{"compound": "Mn5S2Te3", "space_group": "R3m", "method": "PET-OMat-S (machine-learned potential)", "remark": "not the ground state", "elastic stiffness coefficient c44 [GPa]": 8.21, "ν (Hill average)": 0.343, "longitudinal wave velocity of the polycrystalline aggregate [km/s]": 3.079, "transverse sound velocity v_t of the polycrystalline aggregate [km/s]": 1.507, "Θ_D (elastic) [K]": 167.1}
{"compound": "w-boron nitride", "system": "uniaxial strain ε = -3% along [11-20]", "method": "QSGW", "theoretical E_gap [eV]": 6.98, "experiment": "unstrained BN (phase not stated): band gap = 6.0 eV"}